{"compound": "rhombohedral TiTaC₂", "space_group": "R3m, no. 160", "method": "SevenNet-0 (machine-learned potential)", "frequency of the lowest Γ-point optical mode (negative values denote imaginary frequencies) [cm^-1]": 146.8}
{"compound": "alpha-germanium monotelluride", "system": "-1.6% biaxial strain in the (10-10) plane", "method": "r²SCAN", "frequency of the lowest Γ-point optical mode (negative values denote imaginary frequencies) [cm^-1]": 86.84, "orientation-averaged phonon thermal conductivity at 300 K [W m-1 K-1]": 3.603, "300 K lattice thermal conductivity (LTC) transverse to the c axis [W m-1 K-1]": 4.203, "κ_L,c(300 K) [W m-1 K-1]": 2.402, "mean phonon thermal conductivity κ_ph at 300 K, excluding phonon-isotope scattering [W m-1 K-1]": 3.702, "measured": "GeTe (rhombohedral, R3m): thermal conductivity 8 W/(m K) (300 K, total, p-type with high carrier concentration); unstrained GeTe (R3m): thermal conductivity 8 W/(m K) (300 K)"}
{"compound": "antiperovskite Sr₃SnO", "method": "HSE06", "frequency of the lowest Γ-point optical mode (negative values denote imaginary frequencies) [cm^-1]": 80.47}
{"compound": "cubic CaCdCu₄", "space_group": "F4̄3m, no. 216", "method": "PBEsol", "frequency of the lowest Γ-point optical mode (negative values denote imaginary frequencies) [cm^-1]": 101.8, "EPC constant λ": 0.345, "electronic mean free path at T = 300 K [nm]": 8.847}